Simulation summary

PBEsol on r2SCAN geometries gives V interstitial in a-W36Si14N50 (atom relaxed after insertion at the largest voids, unweighted mean over sites) (remark: not checked against measurements; a learned potential made the glass; the glass settled further at some sites) a dissolution energy relative to bulk V of -0.81 eV.
LC-ωPBE-D3(BJ)/SMD//B3LYP-D4 gives the aqueous cleavage of the Si-Si bond of SiF3-SiH2BH3⁻ (a cluster model of boron-doped silicon) by F⁻ (explicit solvation by 3 further H2O, 1 mol dm⁻³ etchant, by an associative mechanism) (remark: this method missed its lab check; the change with temperature is unreliable; continuum solvation is poor at so high a charge; a lower path may exist) a common logarithm of the transition-state theory (TST) rate per bond per second in 1 molar etchant at 80 °C of -9.6.
HSE06 predicts that the C_O–C_O pair in monoclinic zirconium oxide (space group P21/c) (charge +1, spin 1/2, on the O site with 3 Zr at a mean 2.09 Å and the O site with 3 Zr at a mean 2.09 Å, about C1 symmetry, nucleus: O with 4 Zr at 2.12 to 2.31 Å, 3.69 Å from the atom with the most spin) has a p-orbital spin population in the atom's PAW sphere of 0.007 electrons.
HSE06-D3(BJ)//r2SCAN+rVV10 predicts that the etch step *Zn + *OH + HF(g) + NH3(g) → *Zn-F + H2O(g) + NH3(g) (HF turning OH into H2O, with NH3 as the proton's relay) on hydroxylated wurtzite ZnO(0001) (5.6 nm⁻² bridging OH) (1.08 nm² surface cell) (remark: not checked against measurements; a higher saddle may lie on the way; a lower path may exist; the polar slab has an unscreened field; the saddle covers only a later part of the step) has a reaction barrier relative to the initial structure of the pathway of -0.01 eV and a ΔE‡ measured from the separated reactants of -1.89 eV.
r2SCAN on HSE06 geometries predicts that the F_O–Ga_Hf pair in hafnium zirconate (space group Pc) (polar orthorhombic phase, Hf and Zr in alternate (001) planes, charge -1, spin 1/2, on the O site with 2 Hf and 1 Zr at a mean 2.11 Å, about C1 symmetry, nucleus: O with 1 Ga at 1.98 Å, 2 Zr at 2.15 to 2.21 Å and 1 Hf at 2.21 Å, 1.98 Å from the atom with the most spin) (remark: this charge is never the stable one; in a test radical the isotropic part was over 25% off the all-electron value) has an isotropic part of the ¹⁷O hyperfine tensor of -74.3 MHz and an anisotropic ¹⁷O hyperfine coupling constant b (A∥ = a + 2b) of -7.31 MHz.
HSE06 gives a Si vacancy near the interface of Al2O3 on Si(001) (0.4 Å into the Si from interface 2, the lower (001) face of Si against Al2O3, at a site bonded to 2 O + 2 Si, Fermi level at the VBM of Si, against Si) (remark: one site in one model; includes a wider rearrangement of the stack; not converged with the cell's size; not checked against measurements) an E^f (q = 0) of 3.12 eV and an E^f (q = -1) of 3.68 eV.
optB88-vdW on rev-vdW-DF2 geometries predicts that an ordered monolayer of the carboxylic acid C5H10O2 (R-COOH → RCOO* + ½ H2, R = butyl) on bare Nb(110) (4.34 molecules per nm², 1 per cell) (remark: not checked against measurements; noisy by about 0.05 eV) has a bare-substrate work function of 4.71 eV.
rev-vdW-DF2 predicts that the reaction (CH3)2NNH2* → CH3N(CH2)NH2* + H* on Ir(111) precovered with 2.9 CH2CHCH2 per nm² (1.03 nm² cell) (remark: this method missed its lab check on clean surfaces' barriers; the layer rearranges into a higher form than its reference, and a lower one may exist) has an intrinsic activation energy of the surface step, from the adsorbed reactant of 0.58 eV and a transition-state energy relative to that on the clean surface, both referenced to the gas phase of 0.58 eV.
PBEsol on HSE06 geometries gives interstitial H (charge +1; 1.4 Å into the amorphous SiO2 from the interface at the Si face (0001) of 4H-SiC; nearest its centre are H at 0.0 Å, O at 1.0 Å and Si at 2.4 Å) in a stack of 4H-SiC with a nitrided SiO2 dielectric on its polar faces (remark: atoms' shifts narrowly missed their lab check; one small model of the interface) an initial-state O 1s binding energy shift due to the defect, for a single atom 1.0 Å from the defect centre of 3.21 eV, a defect-induced Si 2p core-level binding energy shift (initial-state approximation, single atom at 2.4 Å from the defect centre, lower-valued of 2 groups there) of 1.12 eV, a defect-induced Si 2p core-level binding energy shift (initial-state approximation, single atom at 2.4 Å from the defect centre, higher-valued of 2 groups there) of 1.29 eV, an initial-state O 1s binding energy shift due to the defect, for a single atom 2.5 Å from the defect centre of 0.70 eV, an initial-state N 1s binding energy shift due to the defect, for a single atom 2.6 Å from the defect centre of 0.74 eV and an initial-state O 1s binding energy shift due to the defect, for a single atom 2.7 Å from the defect centre of 0.96 eV.
r²SCAN gives the 12 O atoms (those within 4 Å of the defect) at an O vacancy holding one H (charge +1; as H on metal; the missing O was bonded to 3 In and 1 Zn; nearest metals In at 2.1 Å, In at 2.2 Å, Zn at 2.6 Å, In at 2.7 Å and Zn at 2.9 Å) in a-InGaZnO (In:Ga:Zn = 3:1:1) (remark: not checked against measurements; a learned potential made the glass; without the cell's charged background, about 0.2 eV higher per unit of positive charge) a mean initial-state O 1s core-level shift (CLS) in binding energy vs. the same atoms without the defect of 0.07 eV.
RPBE//rev-vdW-DF2 gives the surface reaction cyclo[CCHCHCHCH](ads) → cyclo[CCCHCHCH](ads) + H(ads) on HfN(100) with mixed Hf/N termination (remark: not checked against measurements) an energy change of the surface reaction, each species adsorbed on its own of 0.54 eV.
r²SCAN predicts that the Al_B–C_B pair in h-boron nitride (space group P63/mmc) (expt. lattice, Q = -1) (remark: such values missed their lab check, which had only other elements) has an initial-state chemical shift of the B 1s binding energy with respect to the defect-free host, averaged over 2 atoms located 3.6 Å from the center of the defect of -0.09 eV, an initial-state B 1s core-level shift ΔE_B with respect to the perfect crystal for the atom at 4.2 Å from the defect centre of -0.16 eV and an initial-state B 1s core-level shift ΔE_B with respect to the perfect crystal for the atom at 4.4 Å from the defect centre of -1.14 eV.
r²SCAN predicts that C_O + F near the interface of amorphous HfO2 on amorphous InGaZnO4 (3.1 Å from interface 1 on the amorphous InGaZnO4 side) (remark: one site in one model; one charge is only metastable; includes a wider rearrangement of the stack; an unsure charge correction; the same calculation in HSE06 missed its lab check) has a Fermi level above the amorphous InGaZnO4 VBM at which charge states +5 and +3 have equal formation energy of 2.89 eV.
PBEsol (partly with r2SCAN force constants) + T-matrix and Boltzmann transport gives Sn_As in zinc-blende indium monoarsenide (defect conc. 1E20/cm3, q = +1, 2 unpaired e⁻, excl. free-carrier scattering) (remark: the same calculation in r2SCAN missed its lab check on dopants that give free carriers; the defect's scattering is probably a little low; leaves out scattering by the defect's spin or reorientation; rough, as its electronic state depends on the k-points; the host's gap nearly or wholly closes in this functional) a mean phonon-defect scattering rate at 0.5 THz (force-constant perturbation only) of 0.33 ns⁻¹, a mean phonon-defect scattering rate at 1 THz (force-constant perturbation only) of 21 ns⁻¹, a mean phonon-defect scattering rate at 1.5 THz (force-constant perturbation only) of 71 ns⁻¹ and a mean phonon-defect scattering rate at 2 THz (force-constant perturbation only) of 69 ns⁻¹.
harmonic transition-state theory on RPBE//rev-vdW-DF2 predicts that the reaction Ru(acac)2(CO)2* → Ru(acac)2(CO)* + CO* on Ru(10-15) precovered with 1.2 acac per nm² (1.69 nm² cell, acac: acetylacetonate) (remark: any barrier to entering the layer is left out; may be too fast, as any rise to the separated fragments isn't counted) has a decadic logarithm of the reactive sticking coefficient at 300 °C in the absence of blocking by the layer of -23.7.
harmonic transition-state theory on RPBE//rev-vdW-DF2 gives the step AlCl* → Al* + Cl* on the Al/Rh-terminated RhAl(110) surface with an O precoverage of 8.9 nm⁻² (surface cell area 1.01 nm²) (remark: the surface itself rearranges; the layer rearranges into a higher form than its reference, and a lower one may exist; the saddle has no imaginary mode on a rigid slab; may include a further rebuilding of the surface) a log₁₀ of the forward rate constant k_f (s⁻¹) at 200 °C of -6.0, a log₁₀ of the forward rate constant k_f (s⁻¹) at 300 °C of -2.8 and a log₁₀ of the forward rate constant k_f (s⁻¹) at 400 °C of -0.6.